Within DFT (PBEsol), ordered Zn0.25Cd0.75GeN2 [No. 1] is found to have an energy of mixing from ZnGeN2 and CdGeN2 in the Pna21 structure of 13.95 meV/atom.
Within vdW-DF-C09, ZnCdGe2N4 [Pc] (remark: doubtful: it includes the strain energy of another functional's geometry) is found to have an energy of mixing from ZnGeN2 and CdGeN2 in the Pna21 structure of 15.26 meV/atom.